First-principles data

At the HSE06 ΔSCF on r2SCAN+rVV10 geometries level, a Hf atom (bonded to 4 Br, and to 2 O of the surface) of intact adsorbed HfBr4 on hydroxylated monoclinic HfO$_2$ ($\bar{1}$11) facet with 2.3 terminal OH and 2.3 μ-OH groups per nm² (coverage 0.76 per nm²) (remark: not checked against measurements; at best metastable, as a reacted form is lower; a bond of the surface opens; less sure for a transition metal in a compound) shows a Hf 4f7/2 core-level shift with respect to Hf bound to 4 Br atoms in gaseous HfBr$_4$ of -1.75 eV. According to HSE06 ΔSCF on r2SCAN+rVV10 geometries, a Hf atom (in C11H25HfN3; bonded to 3 N and 5 C, and to O of the surface) of reacted HfCp(NMe2)3 (turned into C11H25HfN3 (with H2 from the slab, on O)) on α-SiO$_2$(0001) (quartz) with 9.7 geminal Si–OH groups per nm² (coverage 0.70 per nm²) (remark: not checked against measurements; other products may be lower; less sure for a transition metal in a compound) has a Hf 4f7/2 CLS (reference: Hf coordinated to 3 N and 5 C in a free CpHf(NMe2)3 molecule) of 1.83 eV.